Within ωB97X-D3(BJ), gaseous BH2(OH)⁺ (doublet, cation of: hydroxyborane) is found to have a distance from the B centre to the nearest ligand H atom of 1.260 angstrom, a longest B–H distance from the central atom to a ligand of 1.280 angstrom, a distance between the boron and oxygen atoms of 1.255 angstrom, a hydrogen–boron–hydrogen angle of 91 degrees, a smallest H–B–O valence angle of 134 degrees and a max. bond angle H-B-O of 135 degrees. gaseous BH3(CO)⁻ (doublet, anion of: carbonyltrihydridoboron) was studied in ωB97X-D3(BJ), where its distance from the B centre to the nearest ligand H atom equals 1.228 angstrom, its longest B–H distance from the central atom to a ligand equals 1.234 angstrom, its distance between the boron and carbon atoms equals 1.633 angstrom, its smallest C–B–H valence angle equals 107 degrees, its max. bond angle C-B-H equals 110 degrees and its smallest angle subtended at boron by two bonded hydrogen atoms equals 109 degrees.